DFT results

a-InGaZnO₄ slab with a surface OH concentration of 6.9 per nm², reaction O-H* + AlEt3 → O-AlEt2* + C2H6 (first ligand exchange), in-plane supercell area of 1.16 nm² / transition-state theory on rev-vdW-DF2//r2SCAN+rVV10 (remark: r2SCAN+rVV10 missed its lab check on barriers; one patch of a glass that a learned potential made) / log10 of the rate constant of crossing the barrier in s⁻¹ (from the adsorbed state, 100 °C) 9.1 / log10 of the rate constant of crossing the barrier in s⁻¹ (from the adsorbed state, 200 °C) 9.8 / log10 of the rate constant of crossing the barrier in s⁻¹ (from the adsorbed state, 300 °C) 10.3 / log10 of the rate constant of crossing the barrier in s⁻¹ (from the adsorbed state, 400 °C) 10.6
amorphous Ga-Zn mixed oxide with a molar Ga-to-Zn ratio of 5:1, O atom (bonded to 2 Ga and 1 Zn; 3.58 Å from the defect) at an O vacancy (charge +2; the missing O was bonded to 3 Ga; nearest metals Ga at 2.2 Å, Ga at 2.4 Å, Ga at 2.5 Å, Ga at 2.5 Å and Ga at 2.8 Å) / r2SCAN (remark: such values missed their lab check; a learned potential made the glass; includes a lasting rearrangement of the glass) / quadrupole coupling C_Q of ¹⁷O -4.41 MHz / field-gradient asymmetry η 0.53